DFT results

compound & case & theory & remark & result \\
\hline
hydrogen-terminated silicon (100) 2×1 surface with one hydrogen atom on every dimer atom & ordered monolayer of the alkene C13H27N (Si-H* + R-CH=CH2 → Si-CH2CH2R*, R = 11-aminoundecyl), 3.38 molecules per nm², 2 per cell & BEEF-vdW on rev-vdW-DF2 geometries & not checked against measurements & energy of reaction per attached molecule starting from the unfunctionalised substrate and the gas (negative if downhill) -1.84 eV \\
reaction AsCl$_{2}$(SH)(g) → AsCl$_{2}$(g) + SH(g) & - & r2SCAN-D4//ωB97X-D3(BJ) & not checked against measurements & bond dissociation energy at 0 K 2.44 eV \\
alpha-alumina & Ge$_\text{Al}$ center, charge -3, Ge relaxed off the site, no free-carrier scattering, 1e20 defects/cm³ & HSE06 (partly with r2SCAN force constants) + T-matrix and Boltzmann transport & the same calculation in r2SCAN missed its lab check on dopants that give free carriers; the defect's scattering is probably a little low & avg. phonon-defect scattering rate (ΔIFC only, f = 2 THz) 4.9 ns⁻¹; avg. phonon-defect scattering rate (ΔIFC only, f = 3 THz) 34 ns⁻¹; avg. phonon-defect scattering rate (ΔIFC only, f = 4 THz) 200 ns⁻¹; avg. phonon-defect scattering rate (ΔIFC only, f = 6 THz) 380 ns⁻¹; avg. phonon-defect scattering rate (ΔIFC only, f = 8 THz) 270 ns⁻¹; avg. phonon-defect scattering rate (ΔIFC only, f = 12 THz) 300 ns⁻¹ \\
gaseous c-Si6H12⁻ & doublet, anion of: cyclohexasilane & ωB97X-D3(BJ) & - & algebraically smallest Hirshfeld charge of an individual SiH$_{2}$ moiety -0.23 e; highest Hirshfeld charge on any SiH$_{2}$ group -0.10 e; lowest integrated Hirshfeld spin density on a single SiH$_{2}$ group 0.03; maximum Hirshfeld α − β electron population of any one SiH$_{2}$ group 0.32 \\